Computed values

| Formula | System | Method | Remark | est. post-escape outward K.E. of HfClO(OH) (recoil energy 20.41 eV) [eV] |
|---|---|---|---|---|
| amorphous HfO2 with 6.7 OH per nm², then modified (added HCl: 0.8 per nm²) | recoil ejection of HfCl from the surface, entire HfCl fragment knocked perpendicularly away from the surface, initially held by 6 Hf–O bonds with its Hf atom 3.26 Å lower than the highest atom, lateral cell area 1.19 nm², 0 K | r2SCAN molecular dynamics | not checked against measurements; may be off, as the trajectory didn't conserve energy well; a learned potential made the glass | 1.13 |